Simulation summary

With DLPNO-CCSD(T)/CBS//B3LYP-D4 plus ωB97M-V/SMD solvation, we obtain for the aqueous-phase reaction of Si(OH)F2-OH with water that breaks the Si–O bond (3 additional explicit water molecules, pure water, associative mechanism) (remark: this method missed its lab check; a lower path may exist) a largest free energy barrier at 25 °C measured from the reactants or any preceding minimum of 77.6 kJ/mol and a log10 k (Eyring, per bond, k in s⁻¹, 25 °C, pure water) of -0.8. With DLPNO-CCSD(T)/CBS//B3LYP-D4 plus ωB97M-V/SMD solvation, we obtain for the breaking of the Si-C bond in a cluster model of SiC or SiCO, SiF3-CH2SiH3, by H2O in the aqueous phase (neat H₂O, 3 added explicit H₂O, associative route other than the lowest-lying one located) (remark: this method missed its lab check) a largest free energy barrier at 25 °C measured from the reactants or any preceding minimum of 165.8 kJ/mol. With LC-ωPBE-D3(BJ)/SMD//B3LYP-D4, we obtain for the aqueous cleavage of the Si-O bond of Si(NH2)3-OSiH3 (a cluster model of silicon oxynitride) by water (helped by H3PO4) (3 further explicit waters, etchant at 1 mol/L, associative path) (remark: this method missed its lab check; probably overstates the barrier, as another protonated group would leave first) a free energy of activation ΔG_act (25 °C, max. rise from reactants or any prior minimum, even off-path) of 102.1 kJ/mol and a log10 of the Eyring rate constant per bond (s⁻¹) at 25 °C and 1 M etchant of -5.1. With PBE0-D3(BJ)/SMD//B3LYP-D4, we obtain for the aqueous oxidation of the Si-Si bond of SiH2(SiH3)-SiH3 (a cluster model of silicon) by H2SO5 (3 further explicit waters, etchant at 1 mol/L, its parts already together, one-step oxidation) (remark: this method missed its lab check) a largest free energy barrier at 25 °C measured from the reactants or any preceding minimum of 113.0 kJ/mol and a log10 of the Eyring rate constant per bond (s⁻¹) at 25 °C and 1 M preassociated etchant of -7.0. Calculations on the aqueous cleavage of the Zr-O bond of ZrF3-OZr(OH)3 (a cluster model of ZrO2) by H2O2 (keeping its O-O bond) (3 further explicit waters, etchant at 1 mol/L, an alternative to the lowest path found, a path on which the metal first binds the new group) with ωB97M-V/SMD//B3LYP-D4 (remark: this method missed its lab check; the metal has fewer neighbors than in many solids, so may react far more easily than its film; the metal may hold too few waters; ωB97M-V's barriers on metals are below measured ones; forms with a further bridge, which can be much lower, were left out) yield a largest free energy barrier at 25 °C measured from the reactants or any preceding minimum of 51.5 kJ/mol. With r2SCAN-D4/SMD//B3LYP-D4, we obtain for the reaction of the OH⁻ anion with GeCl3–OGeH3 (model compound for GeO2) that cleaves the Ge–O linkage in water (1 M etchant, 3 more waters treated explicitly, associative channel) (remark: this method missed its lab check) a largest free energy barrier at 25 °C measured from the reactants or any preceding minimum of 44.5 kJ/mol and a log10 of the Eyring rate constant per bond (s⁻¹) at 25 °C and 1 M etchant of 5.0. Calculations on Ge cluster model GeHF2-GeH3 undergoing Ge-Ge oxidation by peroxyacetic acid in water (multistep oxidation in 1 M etchant with 3 extra explicit solvent waters) with PBE0-D3(BJ)/SMD//B3LYP-D4 (remark: this method missed its lab check; ωB97M-V's barriers for Ge and SiGe are far above those from measured etch rates) yield a largest free energy barrier at 25 °C measured from the reactants or any preceding minimum of 96.9 kJ/mol and a log10 of the Eyring rate constant per bond (s⁻¹) at 25 °C and 1 M etchant of -4.2. Calculations on the Si(NHSiH3)3-NH2 + H2SO4 reaction in water (Si–N bond breaking, silicon nitride cluster model) (associative route in 1 M pre-associated etchant with 3 extra explicit solvent waters) with PBE0-D3(BJ)/SMD//B3LYP-D4 (remark: this method missed its lab check; ωB97M-V's Si-N barriers are far below those from measured etch rates) yield a largest free energy barrier at 25 °C measured from the reactants or any preceding minimum of 34.2 kJ/mol and a log10 of the Eyring rate constant per bond (s⁻¹) at 25 °C and 1 M preassociated etchant of 6.8. With ωB97M-V/C-PCM//B3LYP-D4, we obtain for the aqueous cleavage of the Si-O bond of Si(OH)2F-OSi(OH)3 (a cluster model of SiO2) by F⁻ with NH4⁺ (3 further explicit waters, etchant at 1 mol/L, its parts already together, associative path) (remark: this method missed its lab check) a largest free energy barrier at 25 °C measured from the reactants or any preceding minimum of 53.1 kJ/mol and a log10 of the Eyring rate constant per bond (s⁻¹) at 25 °C and 1 M preassociated etchant of 3.5. With ωB97M-V/SMD//B3LYP-D4, we obtain for the aqueous cleavage of the Si-Si bond of SiH-Si across the dimer of a nine-atom cage cut from Si(100) and capped with H (a cluster model of silicon) by HF (1 M etchant, +3 explicit H2O, direct reaction, no adduct formed) (remark: this method missed its lab check; rough, as its top isn't a saddle) a largest free energy barrier at 25 °C measured from the reactants or any preceding minimum of 94.6 kJ/mol, a log10 of the Eyring rate constant per bond (s⁻¹) at 25 °C and 1 M etchant of -3.8 and a common logarithm of the per-bond second-order rate constant k2 in L mol⁻¹ s⁻¹ (Eyring theory, 25 °C, infinite dilution) of -3.8. Calculations on aqueous Si-O scission with F⁻ as the etching species (Si(OH)F2-OSiH3 cluster for SiO2) (1 M etchant, 6 more waters treated explicitly, associative channel) with ωB97M-V/C-PCM//B3LYP-D4 (remark: this method missed its lab check) yield a largest free energy barrier at 25 °C measured from the reactants or any preceding minimum of 56.4 kJ/mol and a log10 of the Eyring rate constant per bond (s⁻¹) at 25 °C and 1 M etchant of 2.9. Calculations on the aqueous cleavage of the Si-O bond of SiF3-OSi(OH)F2 (a cluster model of SiO2) by HF (3 further explicit waters, etchant at 1 mol/L, associative path) with ωB97M-V/SMD//B3LYP-D4 (remark: this method missed its lab check) yield a largest free energy barrier at 25 °C measured from the reactants or any preceding minimum of 20.8 kJ/mol, a log10 of the Eyring rate constant per bond (s⁻¹) at 25 °C and 1 M etchant of 9.2 and a common logarithm of the per-bond second-order rate constant k2 in L mol⁻¹ s⁻¹ (Eyring theory, 25 °C, infinite dilution) of 9.2. Calculations on the aqueous cleavage of the Si-H bond of SiH(SiH3)2-H (a cluster model of silicon) by OH⁻ with N(CH3)4⁺ (associative route in 1 M pre-associated etchant with 3 extra explicit solvent waters) with ωB97M-V/C-PCM//B3LYP-D4 (remark: this method missed its lab check; rough, as its top isn't a saddle) yield a largest free energy barrier at 25 °C measured from the reactants or any preceding minimum of 59.4 kJ/mol and a log10 of the Eyring rate constant per bond (s⁻¹) at 25 °C and 1 M preassociated etchant of 2.4. With ωB97M-V/SMD//B3LYP-D4, we obtain for the splitting of the SiF2-Si bond by HF at a (100)-type edge atom of a water-solvated ten-atom silicon cage with dangling bonds saturated by hydrogen (1 M etchant, 3 more waters treated explicitly, associative channel) (remark: this method missed its lab check; B3LYP-D4 and ωB97M-V disagree, so the saddle may be misplaced) a largest free energy barrier at 25 °C measured from the reactants or any preceding minimum of 58.2 kJ/mol, a log10 of the Eyring rate constant per bond (s⁻¹) at 25 °C and 1 M etchant of 2.6 and a common logarithm of the per-bond second-order rate constant k2 in L mol⁻¹ s⁻¹ (Eyring theory, 25 °C, infinite dilution) of 2.6. With PBE0-D3(BJ)/SMD//B3LYP-D4, we obtain for the aqueous cleavage of the Si-Si bond of Si(OH)3-SiH3 (a cluster model of silicon) by water (no further explicit waters, etchant at 1 mol/L, direct path with no adduct) (remark: this method missed its lab check) a largest free energy barrier at 25 °C measured from the reactants or any preceding minimum of 148.5 kJ/mol and a log10 k (Eyring, per bond, k in s⁻¹, 25 °C, pure water) of -13.2. With LC-ωPBE-D3(BJ)/SMD//B3LYP-D4, we obtain for aqueous-phase Ge–H bond breaking by the NH2O⁻ ion in GeH(GeH3)2-H (a molecular model of germanium) (1 M etchant, +3 explicit H2O, direct reaction, no adduct formed) (remark: this method missed its lab check; ωB97M-V's barriers for Ge and SiGe are far above those from measured etch rates) a largest free energy barrier at 25 °C measured from the reactants or any preceding minimum of 132.2 kJ/mol and a log10 of the Eyring rate constant per bond (s⁻¹) at 25 °C and 1 M etchant of -10.4. With r2SCAN-D4/SMD//B3LYP-D4, we obtain for the aqueous cleavage of the Si-O bond of Si(OSi(OH)3)2F-OSi(OH)3 (a cluster model of SiO2) by OH⁻ (1 M etchant, 3 more waters treated explicitly, associative channel) (remark: this method missed its lab check) a largest free energy barrier at 25 °C measured from the reactants or any preceding minimum of 58.0 kJ/mol and a log10 of the Eyring rate constant per bond (s⁻¹) at 25 °C and 1 M etchant of 2.6. Calculations on the reaction Si(OSiH3)3-OH + CH3COOH (aq, Si-O cleavage, SiO2 cluster model) (1 M etchant, 3 more waters treated explicitly, associative channel) with PBE0-D3(BJ)/SMD//B3LYP-D4 (remark: this method missed its lab check) yield a largest free energy barrier at 25 °C measured from the reactants or any preceding minimum of 72.3 kJ/mol and a log10 of the Eyring rate constant per bond (s⁻¹) at 25 °C and 1 M etchant of 0.1. Calculations on the cleavage of the Si-Si bond in the Si model cluster Si(OH)3-SiH3 by HO2⁻ in aqueous solution with retention of the anion's O-O bond (1 M etchant, 3 more waters treated explicitly, associative channel) with LC-ωPBE-D3(BJ)/SMD//B3LYP-D4 (remark: this method missed its lab check) yield a largest free energy barrier at 25 °C measured from the reactants or any preceding minimum of 62.5 kJ/mol and a log10 of the Eyring rate constant per bond (s⁻¹) at 25 °C and 1 M etchant of 1.8. Calculations on the aqueous oxidation of the Si-Si bond of SiH(OSiH3)(SiH3)-SiH3 (a cluster model of silicon's native oxide) by HO2⁻ (multistep oxidation in 1 M etchant with 3 extra explicit solvent waters) with r2SCAN-D4/SMD//B3LYP-D4 (remark: this method missed its lab check) yield a largest free energy barrier at 25 °C measured from the reactants or any preceding minimum of 26.9 kJ/mol and a log10 of the Eyring rate constant per bond (s⁻¹) at 25 °C and 1 M etchant of 8.1. Calculations on the aqueous cleavage of the Si-N bond of Si(NH2)(OH)2-N(SiH3)2 (a cluster model of silicon nitride) by acid hydrolysis with H3O⁺ (3 further explicit waters, etchant at 1 mol/L, associative path) with LC-ωPBE-D3(BJ)/SMD//B3LYP-D4 (remark: this method missed its lab check; ωB97M-V's Si-N barriers are far below those from measured etch rates) yield a largest free energy barrier at 25 °C measured from the reactants or any preceding minimum of 31.5 kJ/mol and a log10 of the Eyring rate constant per bond (s⁻¹) at 25 °C and 1 M etchant of 7.3. Calculations on the aqueous cleavage of the Si-Sb bond of SiH2(OH)-SbH2 (a cluster model of antimony-doped silicon) by OH⁻ (extra explicit waters: 3, etchant: 1 M, mechanism: direct (no adduct), path: alternative to the lowest found) with DLPNO-CCSD(T)/CBS//B3LYP-D4 plus ωB97M-V/SMD solvation (remark: this method missed its lab check) yield a largest free energy barrier at 25 °C measured from the reactants or any preceding minimum of 69.2 kJ/mol. Calculations on the oxidation by aqueous Br2 of the Si–Si bond in silicon modeled as a Si(SiH3)2(OH)–SiH3 cluster (oxidation in a single elementary step, 1 molar etchant, 3 more waters included explicitly) with r2SCAN-D4/SMD//B3LYP-D4 (remark: this method missed its lab check) yield a largest free energy barrier at 25 °C measured from the reactants or any preceding minimum of 40.7 kJ/mol and a log10 of the Eyring rate constant per bond (s⁻¹) at 25 °C and 1 M etchant of 5.7. Calculations on Si–O bond cleavage by aqueous HF2⁻ in the low-k organosilicate cluster model Si(CH3)(OH)2-OSiH3 (1 M etchant, 3 more waters treated explicitly, associative channel) with DLPNO-CCSD(T)/CBS//B3LYP-D4 plus ωB97M-V/SMD solvation (remark: this method missed its lab check) yield a largest free energy barrier at 25 °C measured from the reactants or any preceding minimum of 67.1 kJ/mol and a log10 of the Eyring rate constant per bond (s⁻¹) at 25 °C and 1 M etchant of 1.0.